Simulation summary

With r²SCAN, we obtain for an K atom inserted into amorphous Mo2C (largest-void insertion with ionic relaxation, mean of the per-site values) (remark: this method missed its lab check; a learned potential made the glass; single hops understate the barrier to diffusion) a lowest single-hop migration barrier of 4.09 eV and a solution energy at the transition state of the lowest-barrier hop (bulk K reference) of 8.26 eV.

With PBEsol on r2SCAN geometries, we obtain for an extra Mo atom in amorphous W2N (relaxed from the largest voids, mean over sites) (remark: the same calculation in r2SCAN missed its lab check; a learned potential made the glass; some hops end in hardly any well; single hops understate the barrier to diffusion) a lowest single-hop migration barrier of 1.08 eV.

With PBEsol on r2SCAN geometries, we obtain for an extra Hf atom in amorphous NbN (relaxed from the largest voids, mean over sites) (remark: the same calculation in r2SCAN missed its lab check; a learned potential made the glass; other atoms move most in some hops; some hops don't start from their lowest state; single hops understate the barrier to diffusion) a lowest single-hop migration barrier of 2.14 eV and a solution energy at the transition state of the lowest-barrier hop (bulk Hf reference) of 0.35 eV.

Calculations on an Ge atom inserted into amorphous Ir45Ta55 (largest-void insertion with ionic relaxation, mean of the per-site values) with r²SCAN (remark: this method missed its lab check; a learned potential made the glass; some hops end in hardly any well; single hops understate the barrier to diffusion) yield a lowest single-hop migration barrier of 1.23 eV.

With PBEsol on r2SCAN geometries, we obtain for an extra Hf atom in amorphous Hf41Si11N48 (relaxed from the largest voids, mean over sites) (remark: the same calculation in r2SCAN missed its lab check; a learned potential made the glass; some hops don't start from their lowest state; single hops understate the barrier to diffusion) a lowest single-hop migration barrier of 1.17 eV and a solution energy at the transition state of the lowest-barrier hop (bulk Hf reference) of 0.83 eV.

With RPBE on r2SCAN geometries, we obtain for an Bi atom inserted into amorphous Ni55W45 (largest-void insertion with ionic relaxation, mean of the per-site values) (remark: the same calculation in r2SCAN missed its lab check; a learned potential made the glass; other atoms move most in some hops; single hops understate the barrier to diffusion) a lowest single-hop migration barrier of 1.77 eV.

With r²SCAN, we obtain for an Pd atom inserted into amorphous Ni55W45 (largest-void insertion with ionic relaxation, mean of the per-site values) (remark: this method missed its lab check; a learned potential made the glass; other atoms move most in some hops; single hops understate the barrier to diffusion) a lowest single-hop migration barrier of 2.29 eV.

With RPBE on r2SCAN geometries, we obtain for an extra Ge atom in amorphous WSi2 (relaxed from the largest voids, mean over sites) (remark: the same calculation in r2SCAN missed its lab check; a learned potential made the glass; other atoms move most in some hops; single hops understate the barrier to diffusion) a lowest single-hop migration barrier of 0.77 eV and a solution energy at the transition state of the lowest-barrier hop (bulk Ge reference) of 1.88 eV.

With PBEsol on r2SCAN geometries, we obtain for an In atom inserted into amorphous Cu50Ta50 (largest-void insertion with ionic relaxation, mean of the per-site values) (remark: the same calculation in r2SCAN missed its lab check; a learned potential made the glass; single hops understate the barrier to diffusion) a lowest single-hop migration barrier of 1.09 eV.

Calculations on an Ga atom inserted into amorphous Cu50Zr50 (largest-void insertion with ionic relaxation, mean of the per-site values) with r²SCAN (remark: this method missed its lab check; a learned potential made the glass; other atoms move most in some hops; single hops understate the barrier to diffusion) yield a lowest single-hop migration barrier of 0.80 eV.